Computed values

monoclinic In$_{4}$Al$_{2}$Sr$_{3}$ [C2/m, #12] / DFT-PBEsol / bulk modulus: 39 GPa
orthorhombic GaW$_{2}$Ta [Ama2, #40] / SevenNet-0 (machine-learned potential) / bulk modulus: 275 GPa
monoclinic VTa$_{3}$N$_{5}$ [Cm, #8] / MACE-MPA-0 (machine-learned potential) / bulk modulus: 230 GPa
orthorhombic InHf$_{5}$ [Cmmm, #65] / MACE-MPA-0 (machine-learned potential) / bulk modulus: 110 GPa
tetragonal V$_{5}$TiC$_{4}$ [P4/m, #83] / DFT-PBEsol / bulk modulus: 291 GPa
tetragonal Fe$_{2}$Cu$_{6}$GeS$_{8}$ [P-4m2, #115] / MACE-MPA-0 (machine-learned potential) (remark: not the ground state) / bulk modulus: 69 GPa
monoclinic Ga$_{2}$Au$_{2}$Pd$_{3}$ [C2/m, #12] / PET-OMAD-S (machine-learned potential) / bulk modulus: 142 GPa
monoclinic Ga$_{2}$Sr$_{3}$As$_{4}$ [C2/m, #12] / PET-OMAD-S (machine-learned potential) / bulk modulus: 37 GPa